Simulation summary

[HSE06 hybrid DFT] beta-Ga2O3 (C2/m), Ni on Ga's site, charge -1, spin 1, on the Ga site with 6 O at a mean 2.00 Å, about Cs symmetry: total spin-up minus spin-down population of the Ga atoms = 0.01 electrons, total spin-up minus spin-down population of the Ni atoms = 1.75 electrons, total spin-up minus spin-down population of the O atoms = 0.24 electrons
[PBEsol on HSE06 geometries] monoclinic InGaZnO4 (P2/m), (N_O–V_O) defect complex, Ga/Zn row ordering, q = 0, S = 1/2, one O site coordinated by 2 Ga and 2 Zn (mean 1.99 Å) and another by 2 Ga and 2 Zn (mean 2.03 Å), approximate point group C1 (remark: this charge is never the stable one): total spin-up minus spin-down population of the Ga atoms = 0.27 electrons, total spin-up minus spin-down population of the In atoms = 0.04 electrons, total spin-up minus spin-down population of the N atoms = 0.06 electrons, total spin-up minus spin-down population of the O atoms = 0.42 electrons, total spin-up minus spin-down population of the Zn atoms = 0.22 electrons
[r²SCAN on HSE06 geometries] wurtzite GaN (P63mc), Li on Ga's site, charge +1, spin 3/2, about Cs symmetry (remark: a lower, rearranged state exists; the ground state is unsure): total spin-up minus spin-down population of the Ga atoms = -0.10 electrons, total spin-up minus spin-down population of the Li atoms = 0.07 electrons, total spin-up minus spin-down population of the N atoms = 3.02 electrons